First-principles data

| Formula | Symmetry | System | Method | Total magnetic moment per atom [μB/atom] |
|---|---|---|---|---|
| MgTiAu2Si2 | P-6m2 | on the lattice of MgScAu2Si2 | DFT (r2SCAN) | 0.06 |
| rhombohedral chromium(III) fluoride (CrF3) | #167 | - | PBEsol+U | 0.75 |